bixbyite In2O3 [Ia-3], Al on In's site next to N on O's site, charge +2, spin 1/2, on the In site with 6 O at a mean 2.19 Å, about C1 symmetry, nucleus: In with 5 O at 2.16 to 2.19 Å and 1 N at 2.53 Å, 2.53 Å from the atom with the most spin by HSE06 (remark: the isotropic part lacks core polarization) => A_iso(¹¹⁵In) -74.4 MHz, anisotropic ¹¹⁵In hyperfine interaction constant b (A∥ = a + 2b) -1.93 MHz